Computed values

Calculations on PtLiAgH2 [C2/c, #15] with DFT (LDA) (remark: doubtful: the cell and its end members may not have kept one structure) yield a formation energy referenced to the Immm phases of PtAg2H2 and PtLi2H2 of 5.150 meV/atom.